First-principles data

## vertical MoTe$_2$/BiBrTe heterostructure of monolayers
r2SCAN+rVV10 with HSE06 band edges results
ΔE$_c$ (MoTe$_2$ relative to BiBrTe): 0.877 eV

## PbFI on Bi2Te2Se
r2SCAN+rVV10 with HSE06 band edges results
ΔE$_c$ (PbFI relative to Bi$_2$Te$_2$Se): 0.869 eV

## vertical Mo$_{0.25}$W$_{0.75}$Te$_2$/Bi$_2$Se$_3$ heterostructure of monolayers
r2SCAN+rVV10 with HSE06 band edges results
remark: unreliable, as it has next to no gap
ΔE$_c$ (Mo$_{0.25}$W$_{0.75}$Te$_2$ relative to Bi$_2$Se$_3$): 1.790 eV

## TeO2 on SnS
r2SCAN+rVV10 with HSE06 band edges results
ΔE$_c$ (TeO$_2$ relative to SnS): -0.018 eV

## vertical Bi$_2$Te$_2$S/GeH heterostructure of monolayers
r2SCAN+rVV10 with HSE06 band edges results
remark: unreliable, as it has next to no gap
ΔE$_c$ (Bi$_2$Te$_2$S relative to GeH): -1.839 eV